DFT results

Q: What does r2SCAN meta-GGA give for Ga2Si2O7 (space group P21/c)?
A: The minimum coincidence cell area A_min on Si(001) (misfit ≤ 2%) is 207 Å² and the in-plane strain for the best simple epitaxial match to the silicon (001) substrate is 6.7 %.